Computed values

* 4H-Ag (0001) surface [P63/mmc], slab thickness = 4.8 Å: PBEsol (remark: doubtful) electronic density of states near the Fermi level (within about 0.2 eV) 0.285 states/eV per atom
* RuCo2 (0001) surface [P-3m1], slab thickness = 12.5 Å: vdW-DF-C09 electron work function 4.90 eV
* MgO [Fm-3m], (110) surface, 6.0 Å film: r2SCAN+D4 ionisation energy 4.91 eV [measured: MgO (Fm-3m): ionisation energy 6.7 eV (MIES)]
* FeCoNi [I4mm]: WC theoretical energy band gap 0.00 eV
* HgGeSb2 [R3m]: PBE electronic density of states near the Fermi level (within about 0.2 eV) 0.320 states/eV per atom, ⟨vF⟩ 4.930 10⁵ m/s
* Co2Ni2Si7Ge [Fmm2], As substitutional on Si (site 1 of 5), 1 of 14 replaced: r²SCAN ΔE_sub 0.98 eV
* CrAu4 (110) surface [I4/m], slab thickness = 4.6 Å: RPBE electronic density of states near the Fermi level (within about 0.2 eV) 0.434 states/eV per atom, spin polarization P close to the Fermi level 37.12 %, maximum atom-resolved spin moment 3.839 Bohr magnetons
* SnGe3F8 [C2]: r2SCAN+rVV10 theoretical energy band gap 4.13 eV
* Li2ZnOSe [P4/mmm], neutral Se-on-Zn antisite, 40-atom cell, μi = μi(pure element): vdW-DF-cx (remark: doubtful: it includes the strain energy of another functional's geometry) defect formation energy 2.46 eV
* KO3Br [R3m], Rb substitutional on K, 1 of 7 replaced: LDA theoretical maximum bandgap in the neighbourhood of the Fermi energy 2.712 eV, theoretical highest occupied to lowest unoccupied eigenvalue gap 2.712 eV
* Li4Zn4AsP3 [P-43m]: HSEsol (remark: doubtful: it includes the strain energy of another functional's geometry) alloy formation enthalpy from the F-43m parent compounds LiZnP and LiZnAs 2.731 meV per atom
* wurtzite InN [P63mc], (10-10) surface, 12.4 Å film: HSE06 theoretical energy band gap 0.85 eV [measured: bulk InN (P63mc): band gap 0.7 eV (approximate)]
* ScVSe2Te2 [P-6m2], Sb substitutional on Se, 1 of 8 replaced: PET-OMat-S (machine-learned potential) (remark: doubtful: it includes the strain energy of another functional's geometry) ΔE_sub 1.20 eV
* SnGe3 [P3m1], Ga substitutional on Ge (site 3 of 9), 1 of 27 replaced: PBE (remark: doubtful: it includes the strain energy of another functional's geometry) ΔE_sub -0.11 eV
* V2STe2 (11-20) surface [P-6m2], slab thickness = 3.8 Å: PBEsol magnetic moment per atom 0.80 Bohr magnetons per atom
* Hf4ZnSn (010) surface [C2/m], slab thickness = 3.6 Å: LDA electron work function 3.39 eV